Within GGA-PBEsol, the (0 1 0) surface plane of Rb₂NiS₂ (Immm, no. 71) (slab thickness = 10.7 Å) is found to have an E_surf of 0.59 J/m².
The (112̄0) surface plane of CaGeSeO₆ (P312, no. 149) (slab thickness = 4.9 Å) was studied in LDA (remark: doubtful: it includes the strain energy of another functional's geometry), where its E_surf equals 1.14 J/m².
The (1 0 1) surface plane of Sc₄ZrRu₅ (P4/mmm, no. 123) (slab thickness = 12.5 Å) was studied in AM05 (remark: doubtful: it includes the strain energy of another functional's geometry), where its E_surf equals 2.52 J/m².
The (0 1 0) surface plane of BaSi₂ (barium silicide) (C2/m, no. 12) (slab thickness = 10.4 Å) was studied in HSE (remark: doubtful: it includes the strain energy of another functional's geometry), where its E_surf equals 0.65 J/m².